Task: estimate the r2SCAN result for AuIn3Sn (space group No. 12).
Answer: interband ε2 (0.5 eV) 88, interband ε2 (0.75 eV) 79, interband ε2 (1 eV) 90, interband ε2 (1.25 eV) 80, interband ε2 (1.5 eV) 46 and interband ε2 (2 eV) 25

Task: estimate the r2SCAN+U result for Magnéli phase V5O9.
Answer: interband ε2 (3 eV) 1.6 and interband ε2 (5 eV) 5.7